Simulation summary

At the r2SCAN level, CaNi₂GeAs [I4mm] shows a ρ(300 K) for 8 nm × 8 nm wire from r2SCAN of 32.8 micro-ohm cm.